First-principles data

Sc8C4N [R-3m] by r2SCAN meta-GGA -> ε″ (interband, 0.5 eV) 10, ε″ (interband, 0.75 eV) 13, ε″ (interband, 1 eV) 14, ε″ (interband, 1.25 eV) 13, ε″ (interband, 1.5 eV) 12, ε″ (interband, 2 eV) 13
MnZn2 [I4/mmm] by r2SCAN meta-GGA -> ε″ (interband, 3 eV) 11, ε″ (interband, 5 eV) 8.9
NiPtBi [P-3m1] by r²SCAN+rVV10 -> ε″ (interband, 3 eV) 13, ε″ (interband, 5 eV) 6.6
Hf3NiRh2InAl2 [Amm2] by r2SCAN meta-GGA -> ε″ (interband, 3 eV) 17, ε″ (interband, 5 eV) 11
Mg4Pt [Pbam] by r2SCAN meta-GGA -> ε″ (interband, 0.5 eV) 48, ε″ (interband, 0.75 eV) 35, ε″ (interband, 1 eV) 32, ε″ (interband, 1.25 eV) 25, ε″ (interband, 1.5 eV) 23, ε″ (interband, 2 eV) 12
RbIBr3 [Pmmn] by r²SCAN+rVV10 -> ε″ (interband, 3 eV) 4.0, ε″ (interband, 5 eV) 0.56
ZrCu2Zn [F-43m] by r2SCAN meta-GGA -> ε″ (interband, 0.5 eV) 30, ε″ (interband, 0.75 eV) 36, ε″ (interband, 1 eV) 31, ε″ (interband, 1.25 eV) 25, ε″ (interband, 1.5 eV) 20, ε″ (interband, 2 eV) 13
BaAuIn2 [Cmcm] by r2SCAN meta-GGA -> ε″ (interband, 3 eV) 14, ε″ (interband, 5 eV) 4.0
NiRh2B2 [C2/c] by r2SCAN meta-GGA -> ε″ (interband, 0.5 eV) 65, ε″ (interband, 0.75 eV) 40, ε″ (interband, 1 eV) 32, ε″ (interband, 1.25 eV) 30, ε″ (interband, 1.5 eV) 25, ε″ (interband, 2 eV) 23
TiTaNi [Fmmm] by r2SCAN meta-GGA -> ε″ (interband, 3 eV) 17, ε″ (interband, 5 eV) 9.8
Hf5C4N [Immm] by r2SCAN meta-GGA -> ε″ (interband, 0.5 eV) 19, ε″ (interband, 0.75 eV) 9.9, ε″ (interband, 1 eV) 6.2, ε″ (interband, 1.25 eV) 9.0, ε″ (interband, 1.5 eV) 8.6, ε″ (interband, 2 eV) 10
BiZrSi2O8 [I-4m2] by r2SCAN meta-GGA -> ε″ (interband, 3 eV) 0.97, ε″ (interband, 5 eV) 0.49
Ca2Pt2Zn3 [C2/m] by r2SCAN meta-GGA -> ε″ (interband, 3 eV) 6.5, ε″ (interband, 5 eV) 5.6
Sc4Bi2AsSe [P2/m] by r2SCAN meta-GGA -> ε″ (interband, 3 eV) 12, ε″ (interband, 5 eV) 8.5
Mo2CoPt [Pmmm] by r2SCAN meta-GGA -> ε″ (interband, 3 eV) 27, ε″ (interband, 5 eV) 11
CaZrSb2 [R3m] by r²SCAN+rVV10 -> ε″ (interband, 3 eV) 11, ε″ (interband, 5 eV) 9.1
Sr7Pt3 [Pnma] by r2SCAN meta-GGA -> ε″ (interband, 3 eV) 4.4, ε″ (interband, 5 eV) 3.4
ZrRhPtAu [Pmmm] by r2SCAN meta-GGA -> ε″ (interband, 3 eV) 32, ε″ (interband, 5 eV) 9.0
CuAgIn2 [Imm2] by r2SCAN meta-GGA -> ε″ (interband, 3 eV) 8.2, ε″ (interband, 5 eV) 3.4
CoRuAl2 [P4/mmm] by r2SCAN meta-GGA -> ε″ (interband, 3 eV) 10, ε″ (interband, 5 eV) 4.4
Sr2AuAl6Si4 [R-3m] by r2SCAN meta-GGA -> ε″ (interband, 0.5 eV) 8.0, ε″ (interband, 0.75 eV) 11, ε″ (interband, 1 eV) 7.8, ε″ (interband, 1.25 eV) 9.0, ε″ (interband, 1.5 eV) 10, ε″ (interband, 2 eV) 11
Ba3Pd2Sb3 [Cmcm] by r²SCAN+rVV10 -> ε″ (interband, 0.5 eV) 28, ε″ (interband, 0.75 eV) 13, ε″ (interband, 1 eV) 10, ε″ (interband, 1.25 eV) 11, ε″ (interband, 1.5 eV) 7.4, ε″ (interband, 2 eV) 7.8
LaYAg2As4 [P4mm] by r2SCAN meta-GGA -> ε″ (interband, 0.5 eV) 24, ε″ (interband, 0.75 eV) 12, ε″ (interband, 1 eV) 11, ε″ (interband, 1.25 eV) 9.1, ε″ (interband, 1.5 eV) 8.0, ε″ (interband, 2 eV) 12
Cu2AuGaSe4 [I-42m] by r2SCAN meta-GGA -> ε″ (interband, 0.5 eV) 34, ε″ (interband, 0.75 eV) 24, ε″ (interband, 1 eV) 11, ε″ (interband, 1.25 eV) 5.4, ε″ (interband, 1.5 eV) 2.3, ε″ (interband, 2 eV) 0.66